Calculations on a surface Ti atom (bonded to 8 Si, and to F of the adsorbate; 0.1 Å above the adsorbate-free surface's top heavy atom; one of 2 alike) beside intact adsorbed TiF4 on clean C54-TiSi₂(001) slab (coverage = 0.64/nm2) with r2SCAN on r2SCAN+rVV10 geometries (remark: the thin slab distorts; the surface is metastable, as it has a lower form) yield a Bader atomic charge q(Ti) in the electronic ground state of 1.42 e and a QTAIM charge of Ti in the presence of the core hole, including the hole's charge of 1.01 e.